compound  symmetry  case  method  remark  result  experimental value
h-MgO  -  (11-20) slab, thickness t = 5.2 Å  DFT (PBEsol)  -  avg. NN distance rNN 1.981 Å; film thickness (nucleus to nucleus) 3.495 Å; separation of the closest pair of atoms 1.972 Å  -
CdZn3S2Te2  Cmm2, #35  -  DFT (PBE)  -  theoretical density 5.000 g cm⁻³; avg. NN distance rNN 2.496 Å; lattice parameter a 8.362 Å; unit cell dimension b 8.442 Å; cell length c 5.908 Å; mean nearest-neighbour (NN) distance of sulfur for a coordination number of 4 2.470 Å  -
Sr3CuFe2O6  P4/mmm, #123  neutral vacancy on the Sr sublattice (V_Sr) (site 2 of 2), 48-atom supercell, referenced to the pure elements  r2SCAN meta-GGA  doubtful: it includes the strain energy of another functional's geometry  formation energy E_f 5.17 eV  -
Hg2Zn2S3Se  P3m1, #156  neutral vacancy on the S sublattice (V_S) (next to 1 Hg and 3 Zn), 32-atom supercell, referenced to the pure elements  MACE-MPA-0 (machine-learned potential)  -  formation energy E_f 2.01 eV  -
La2Zn6Sn3  P-62m, #189  -  PET-OMat-S (machine-learned potential)  -  bulk modulus K 61 GPa  -
ordered Si1.5Ge0.5C  C222_1, #20  (110) slab, thickness t = 9.1 Å  DFT (PBE)  -  ionization energy 4.50 eV  -
rock salt TaC  Fm-3m, #225  (001) slab, thickness t = 4.4 Å  PET-OMAD-S (machine-learned potential)  -  E_surf 1.79 J/m^2  TaC (phase not stated): mean surface energy 1.29 J/m² (1373 K)
rock-salt TiN  Fm-3m  (001) surface, 6.4 Å film  PW91  -  near-Fermi-level density of states (DOS, window half-width ≈ 0.2 eV) 0.408 states/eV per atom  -
Ga4TeSe2S  P3m1  neutral Ga-on-S antisite, 32-atom cell  PBE+D3(BJ)  -  average outward displacement of the defect's nearest neighbors 0.050 Å; maximum host-atom displacement 0.140 Å  -
NbWS2Se2  P-6m2  N substituting for Se, 25% N  PBE+D3(BJ)  -  lattice parameter a 3.234 Å; cell length c 11.98 Å; ⟨d⟩ from the doped site to its 3 NNs 2.044 Å; relative change in volume per atom -5.905 %  -
GaSe  -  ultrathin sheet, biaxially strained in-plane by -0.8%  revPBE+D3(BJ)  -  ionization energy 5.78 eV  -
ordered InP0.5As0.5  R-3m, #166  -  PET-OMat-S (machine-learned potential)  -  ΔHf -0.01 eV/atom  -
Ti2SiGe  C2/m  (100) surface, 11.1 Å film  DFT (PBE)  -  near-Fermi-level density of states (DOS, window half-width ≈ 0.2 eV) 0.603 states/eV per atom  -
InAs  -  slab model of the (110) surface, ~13 Å thick, outermost As replaced by Sb  HSE06@PBE  -  ionization energy 4.83 eV  -
Cs2AgInBr3Cl3  Fmm2  -  WC  doubtful: the gap is so narrow that the bands may be inverted  hole effective mass (harmonic mean over directions) 0.497 m0  -
Hf2SSe2Te  P3m1, #156  substitutional Br on the Te site (Br_Te), Br doping level: 25%  PBE+D3(BJ)  doubtful  near-Fermi-level density of states (DOS, window half-width ≈ 0.4 eV) 0.216 states/eV per atom  -
WV2MoO10  P-4  -  SevenNet-l3i5+D3(BJ) (machine-learned potential)  doubtful: it relaxed to a cell whose proportions differ from the given one's by over 8%  bulk modulus K 29 GPa  -
K4HgP2  R-3m, #166  substitutional Ba on the K site (Ba_K) (10-fold site), substituted fraction x = 1/16  r2SCAN meta-GGA  -  lattice parameter a 5.653 Å; ⟨d⟩ from the doped site to its 10 NNs 3.681 Å; relative change in volume per atom -0.143 %  -
fcc Ca  -  (110) slab, thickness t = 13.5 Å  DFT (PBEsol)  doubtful  avg. NN distance rNN 3.791 Å; separation of the closest pair of atoms 3.770 Å  -
Ca2P  R-3m, #166  at a (0001) biaxial strain of -1%  PBE+D3(BJ)  -  near-Fermi-level density of states (DOS, window half-width ≈ 0.4 eV) 0.519 states/eV per atom  -
chalcopyrite LiInTe2  -  (110) slab, thickness t = 6.9 Å  PET-OMat-S (machine-learned potential)  -  E_surf 0.29 J/m^2  -
hexagonal LaCl3  -  (0001) slab, thickness t = 8.7 Å  r2SCAN meta-GGA  -  E_surf 0.38 J/m^2  -
Al4BiAs2Sb  R3m, #160  (11-20) slab, thickness t = 4.3 Å  DFT (PBE)  -  avg. NN distance rNN 2.495 Å; film thickness (nucleus to nucleus) 3.193 Å; separation of the closest pair of atoms 2.420 Å  -
WMoSe4  Pmmn  neutral Mo interstitial, 24-atom cell  GFN1-xTB (tight binding)  -  calculated E_LUMO − E_HOMO 0.000 eV  -
hexagonal WSi2  P6222  (11-20) surface, 5.3 Å film  DFT-LDA  doubtful: it includes the strain energy of another functional's geometry  E_surf 2.55 J/m^2  -
MoRuN2  P63/mmc  -  PW91  -  near-Fermi-level density of states (DOS, window half-width ≈ 0.2 eV) 0.760 states/eV per atom  -
Hf2SiGeO8  Cmmm, #65  -  DFT (PBE)  -  polycrystalline transverse sound velocity 3.977 km s⁻¹; Debye temperature derived from elastic moduli 595.1 K  -
BiSb3Se4Te2  Pm, #6  ultrathin sheet, 1L  r2SCAN+D3(BJ)  -  ΔHf -0.18 eV/atom  -
ordered Zr0.5Ti0.5O2  Pmc2_1, #26  neutral vacancy on the Ti sublattice (V_Ti), 24-atom supercell  DFT (PBE)  -  total spin magnetic moment of the cell 2 μB; maximum atom-resolved spin moment 0.828 μB  -
ordered Hf0.75Ti0.25S2  P2/m, #10  neutral vacancy on the S sublattice (V_S) (site 1 of 3), 24-atom supercell, referenced to the pure elements  vdW-DF2  doubtful: it includes the strain energy of another functional's geometry  formation energy E_f 3.11 eV  -
K3NaBa2Sn2O8  P1, #1  -  DFT (PBEsol)  -  ΔHf -1.84 eV/atom  -
CaPbHfTiO6  Pm, #6  -  r2SCAN meta-GGA  doubtful: it includes the strain energy of another functional's geometry  ΔE_mix vs. Pmm2 CaPbTi2O6 and Pmm2 CaPbHf2O6 7.310 meV per atom  -